According to r²SCAN, Zr<sub>8</sub>O<sub>3</sub>N<sub>2</sub> (C2/m) has an interband ε2 (3 eV) of 13 and an interband ε2 (5 eV) of 6.9.
At the r²SCAN level, CaZn6Si2 (P4/mmm) shows an interband ε2 (0.5 eV) of 65, an interband ε2 (0.75 eV) of 36, an interband ε2 (1 eV) of 36, an interband ε2 (1.25 eV) of 38, an interband ε2 (1.5 eV) of 36 and an interband ε2 (2 eV) of 26.
According to r²SCAN, Sc2CO (Pmmn) has an interband ε2 (0.5 eV) of 1.7, an interband ε2 (0.75 eV) of 6.7, an interband ε2 (1 eV) of 10, an interband ε2 (1.25 eV) of 9.1, an interband ε2 (1.5 eV) of 8.5 and an interband ε2 (2 eV) of 8.2.
At the r²SCAN level, AgMgLaCa (P4mm) shows an interband ε2 (0.5 eV) of 92, an interband ε2 (0.75 eV) of 52, an interband ε2 (1 eV) of 37, an interband ε2 (1.25 eV) of 22, an interband ε2 (1.5 eV) of 15 and an interband ε2 (2 eV) of 11.
According to r²SCAN, ordered Zr<sub>0.5</sub>Ti<sub>0.5</sub>Pt<sub>3</sub> (P6<sub>3</sub>/mmc) has an interband ε2 (0.5 eV) of 38, an interband ε2 (0.75 eV) of 36, an interband ε2 (1 eV) of 33, an interband ε2 (1.25 eV) of 29, an interband ε2 (1.5 eV) of 26 and an interband ε2 (2 eV) of 36.
At the r²SCAN level, Ni2AgZn3 (P4/mmm) shows an interband ε2 (0.5 eV) of 61, an interband ε2 (0.75 eV) of 28, an interband ε2 (1 eV) of 20, an interband ε2 (1.25 eV) of 17, an interband ε2 (1.5 eV) of 16 and an interband ε2 (2 eV) of 9.8.
At the r²SCAN level, Ga<sub>3</sub>ZnZr<sub>4</sub> (Pmm2) shows an interband ε2 (3 eV) of 12 and an interband ε2 (5 eV) of 8.1.
According to r²SCAN, Hf<sub>4</sub>BN<sub>3</sub> (Pm-3m) has an interband ε2 (0.5 eV) of 44, an interband ε2 (0.75 eV) of 47, an interband ε2 (1 eV) of 28, an interband ε2 (1.25 eV) of 9.3, an interband ε2 (1.5 eV) of 6.5 and an interband ε2 (2 eV) of 11.
At the r²SCAN level, Ni<sub>2</sub>YGe<sub>3</sub> (I4/mmm) shows an interband ε2 (3 eV) of 12 and an interband ε2 (5 eV) of 9.9.
According to r²SCAN, NiCa (Cmcm) has an interband ε2 (0.5 eV) of 28, an interband ε2 (0.75 eV) of 22, an interband ε2 (1 eV) of 20, an interband ε2 (1.25 eV) of 20, an interband ε2 (1.5 eV) of 17 and an interband ε2 (2 eV) of 15.
At the r²SCAN level, PrRu2P2 (I4/mmm) shows an interband ε2 (3 eV) of 12 and an interband ε2 (5 eV) of 10.
At the r²SCAN level, MoFeCo6 (P4/mmm) shows an interband ε2 (3 eV) of 24 and an interband ε2 (5 eV) of 6.0.
According to r²SCAN, Ni<sub>2</sub>Sc<sub>5</sub>Ge (I4/mcm) has an interband ε2 (0.5 eV) of 73, an interband ε2 (0.75 eV) of 45, an interband ε2 (1 eV) of 35, an interband ε2 (1.25 eV) of 26, an interband ε2 (1.5 eV) of 21 and an interband ε2 (2 eV) of 17.
At the r2SCAN+rVV10 level, CaLa2InN (P4/mmm) shows an interband ε2 (3 eV) of 8.6 and an interband ε2 (5 eV) of 9.6.
At the r²SCAN level, Mg2Ag2Ga3 (C2/m) shows an interband ε2 (0.5 eV) of 68, an interband ε2 (0.75 eV) of 57, an interband ε2 (1 eV) of 47, an interband ε2 (1.25 eV) of 33, an interband ε2 (1.5 eV) of 32 and an interband ε2 (2 eV) of 25.
According to r²SCAN, Ta6W5Ge (Immm) has an interband ε2 (0.5 eV) of 62, an interband ε2 (0.75 eV) of 48, an interband ε2 (1 eV) of 36, an interband ε2 (1.25 eV) of 37, an interband ε2 (1.5 eV) of 35 and an interband ε2 (2 eV) of 29.
At the r²SCAN level, AuHf<sub>2</sub>C (R-3m) shows an interband ε2 (3 eV) of 8.1 and an interband ε2 (5 eV) of 6.9.
According to r²SCAN, Zn<sub>2</sub>Pd<sub>3</sub>Ta (P4/mmm) has an interband ε2 (0.5 eV) of 50, an interband ε2 (0.75 eV) of 48, an interband ε2 (1 eV) of 38, an interband ε2 (1.25 eV) of 29, an interband ε2 (1.5 eV) of 23 and an interband ε2 (2 eV) of 17.
According to r²SCAN, SnNi<sub>15</sub>Hf<sub>4</sub> (P4/mmm) has an interband ε2 (0.5 eV) of 15, an interband ε2 (0.75 eV) of 17, an interband ε2 (1 eV) of 38, an interband ε2 (1.25 eV) of 38, an interband ε2 (1.5 eV) of 43 and an interband ε2 (2 eV) of 34.
At the r²SCAN level, In<sub>2</sub>Pd<sub>4</sub>LaBa (P-6m2) shows an interband ε2 (0.5 eV) of 87, an interband ε2 (0.75 eV) of 37, an interband ε2 (1 eV) of 15, an interband ε2 (1.25 eV) of 11, an interband ε2 (1.5 eV) of 8.7 and an interband ε2 (2 eV) of 7.7.
At the r²SCAN level, SnPdTi<sub>2</sub> (I4/mmm) shows an interband ε2 (0.5 eV) of 35, an interband ε2 (0.75 eV) of 24, an interband ε2 (1 eV) of 22, an interband ε2 (1.25 eV) of 24, an interband ε2 (1.5 eV) of 21 and an interband ε2 (2 eV) of 17.
At the r²SCAN level, Al<sub>15</sub>Mg<sub>2</sub>Sr<sub>2</sub> (R-3m) shows an interband ε2 (3 eV) of 11 and an interband ε2 (5 eV) of 2.6.
According to r²SCAN, Co<sub>2</sub>NbTi (P4/mmm) has an interband ε2 (3 eV) of 26 and an interband ε2 (5 eV) of 10.
At the r²SCAN level, ZnAg<sub>2</sub> (I4/mmm) shows an interband ε2 (0.5 eV) of 15, an interband ε2 (0.75 eV) of 30, an interband ε2 (1 eV) of 26, an interband ε2 (1.25 eV) of 10, an interband ε2 (1.5 eV) of 4.6 and an interband ε2 (2 eV) of 1.5.